r²SCAN predicts that V_O + H near the interface of a-HfO$_{2}$ on a-In$_{3}$GaZn$_{2}$O$_{8}$ (0.8 Å into the amorphous HfO2 from interface 1) (remark: one site in one model; one charge is only metastable; the passivant doesn't stay bonded at the defect; the defect moves or rebonds away from this site; the same calculation in HSE06 missed its lab check) has an E(+3/+1) − E$_{V}$, with E$_{V}$ of amorphous In$_{3}$GaZn$_{2}$O$_{8}$ of 1.84 eV.
HISS predicts that W on In's site with added H near the interface of amorphous Al2O3 on amorphous In3GaZn2O8 (2.5 Å into the amorphous In3GaZn2O8 from interface 1) (remark: one site in one model; a metastable level in HSE06; the glass itself may hold the carrier; includes a wider rearrangement of the stack; the same calculation in HSE06 missed its lab check) has an E(+3/+2) − E$_{V}$, with E$_{V}$ of amorphous In$_{3}$GaZn$_{2}$O$_{8}$ of 2.61 eV.